| crystal | symmetry | case | functional | remark | result |
|---|---|---|---|---|---|
| Nb3As2P | Imm2, orthorhombic | - | PBEsol | - | electronic density of states near the Fermi level (within about 0.4 eV) 0.275 states/eV per atom; G_VRH 103.4 GPa; VRH Young's modulus 261.5 GPa; Poisson's ratio (Voigt–Reuss–Hill average) 0.265; v_L (polycrystal) 6.495 km/s; transverse acoustic velocity v_T in polycrystalline form 3.674 km/s |
| AsP5 | Cm, monoclinic | - | r2SCAN+rVV10 | - | electron effective mass 0.27 m_e |
| Y3CuGeSe7 | P63 | - | B1WC | - | calculated maximum gap around the Fermi energy 2.253 eV; calculated E_LUMO − E_HOMO 2.253 eV |
| LiSr2RuO6 | Fm-3m, cubic | neutral antisite Ru on the Li sublattice, 40-atom simulation cell, with respect to the elemental phases | OFR2 | doubtful: it includes the strain energy of another functional's geometry | energy of formation 0.3 eV |
| La5CoAu2 | Pbam, orthorhombic | - | PBEsol | - | electronic density of states near the Fermi level (within about 0.4 eV) 1.076 states/eV per atom |
| RuB2 | Pmmn | Pt substituting for Ru, 1 in 8 | r²SCAN | - | energy of substitution 1.9 eV |
| ScIrCoIn | F-43m, cubic | (110) surface plane, 4.4 Å thick film | PET-OMat-S (machine-learned potential) | - | γ_surf 1.3 J/m^2 |
| Hf2CoCuGe2 | P3m1 | (11-20) surface, 8.1 Å film | SCAN+rVV10 | - | calculated energy gap 0.0 eV |